With r2SCAN meta-GGA, we obtain for ClGdMoO4 (space group C2/m, monoclinic) a ∂Eg/∂p of 1.2 meV/GPa, a calculated volumetric deformation potential of the energy gap of -0.09 eV, a calculated volume deformation potential of the minimum direct band gap of -0.84 eV, a logarithmic volume derivative of the magnetic moment of 0.01 and a bulk modulus under hydrostatic loading of 74.8 GPa.
With r2SCAN + SOC, we obtain for LiAgPdBr6 (space group P-31c) a valence-band spin splitting Δv of 0.00 meV, a linear spin-splitting coefficient for holes of 0.00 eV Å, a conduction-band spin splitting of 0.00 meV and a SOC-induced spin-splitting parameter α (conduction band) of 0.00 eV Å.
Calculations on NaO4Os (space group I41/a, tetragonal) with r2SCAN meta-GGA yield a mean combined spin moment of each Os atom and the polarization it induces of 0.82 Bohr magnetons.
With r2SCAN meta-GGA, we obtain for N3W2 (space group P31, trigonal) a volume per atom of 10.9 Å³ per atom.
With r2SCAN meta-GGA, we obtain for Ge4La2MnNi (space group Amm2, orthorhombic) a Fermi-level density of states of 0.48 per eV per atom.
Calculations on BBaRu2Sn2 (space group P4/mmm, tetragonal) with r2SCAN meta-GGA yield an incompressibility of 75 GPa.
With r2SCAN meta-GGA, we obtain for GaIn2Rh2 (space group P4/mbm, tetragonal) an average interband ε₂ between 800 and 2500 nm of 14.
Calculations on Ba2CuGa3Sn4 (space group P-4m2, tetragonal) with r2SCAN meta-GGA yield a bare plasma frequency ωpl of 4.58 eV, an RMS Fermi velocity of 8.28 ×10⁵ m/s, a product of resistivity and mean free path of 22.7 ×10⁻¹⁶ Ω m², a lowest Drude plasma frequency of 1.36 eV, an ωp,max of 5.52 eV and a product of bulk resistivity and mean free path (ρ0λ) along the optimal axis of 16.1 ×10⁻¹⁶ Ω m².
Calculations on Ba3CuO9Ru2 (space group C2/m, monoclinic) with r2SCAN+U yield an average Bader volume per Ba atom of 20.7 Å^3, an average Bader volume per Cu atom of 8.8 Å^3, an average Bader volume per Ru atom of 9.8 Å^3 and an average Bader volume per O atom of 11.8 Å^3.
Calculations on AgAuTiZr (space group P4mm, tetragonal) with r2SCAN meta-GGA yield a modulus of rigidity (G) of 55.0 GPa, a modulus of elasticity of 144 GPa, a Poisson's ratio (μ) of 0.31, a mass density of 9.94 g/cm³, a bulk modulus under hydrostatic loading of 125 GPa and a universal anisotropy index (5G_V/GR + KV/KR − 6) of 0.99.
Calculations on H8Rb3Ta (space group C2/c, monoclinic) with r2SCAN meta-GGA yield a cohesive energy including spin-orbit coupling of 2.64 eV atom⁻¹.
Calculations on C12H12CdO6 (space group C2/c, monoclinic) with r2SCAN+rVV10 shifted to the HSE06 gap yield a refractive index n at 12° from [100] (λ = 589 nm) of 1.85, a RI at 589 nm (18° from the c axis) of 2.10 and an index of refraction along b at a wavelength of 589 nm of 2.27.
Measurements on CuSeO4·5H2O (P-1) find a density of 2.559 g/cm³ (triclinic). Calculations on CuSeO4·5H2O (space group P-1, triclinic) with r2SCAN+U+rVV10 yield a distance to the convex hull of 0.0 meV per atom and a mass density of 2.69 g/cm³.
Calculations on SrCo2Al5 (space group Immm) with r2SCAN meta-GGA yield a bare plasma frequency ωpl of 3.51 eV, an RMS Fermi velocity of 3.73 ×10⁵ m/s, a product of resistivity and mean free path of 16.1 ×10⁻¹⁶ Ω m², a lowest Drude plasma frequency of 2.48 eV, an ωp,max of 4.62 eV and a product of bulk resistivity and mean free path (ρ0λ) along the optimal axis of 9.58 ×10⁻¹⁶ Ω m².
Calculations on AcCr2O8Rb (space group P-3m1, trigonal) with r2SCAN meta-GGA yield an average Bader volume per Rb atom of 27.2 Å^3, an average Bader volume per Cr atom of 7.4 Å^3, an average Bader volume per Ac atom of 23.7 Å^3 and an average Bader volume per O atom of 19.6 Å^3.
Calculations on RhRuNbO6 (space group P-31c) with r2SCAN meta-GGA yield a logarithmic volume derivative of the magnetic moment of 0.27 and a bulk modulus under hydrostatic loading of 249 GPa.